With RPA on RPBE's orbitals, for r²SCAN+rVV10's lowest face, we obtain for CsCl-type RuSi in Pm-3m a γ_RPA of 1.99 J/m².
With DFT-r2SCAN, we obtain for orthorhombic LiNb15N16 in Fmm2 a cell volume per atom of 11 Å3/atom.